{"compound": "NbP", "space_group": "I41md", "system": "free-standing 1.09 nm thick (112) film, 10 atomic layers, unlike faces with the top one Nb-terminated, with 3.4 Cl atoms/nm² adsorbed in an ordered layer on the top face", "method": "PBEsol on rescaled r2SCAN geometries", "remark": "not checked against measurements", "surface binding energy per adsorbed Cl atom with respect to ½ Cl₂ (negative if favourable, not ZPE-corrected) [eV]": -3.19}